Simulation summary

According to PET-MAD-S 1.6 (machine-learned potential), ordered Hf0.5Ti0.5GeO4 [Immm] has a V/N of 10.4 Å³/atom.
According to PET-OMat-S (machine-learned potential), the (110) surface of CoNiAl2 [P4/mmm] (8.0 Å film) has a surface energy of 1.76 J m⁻².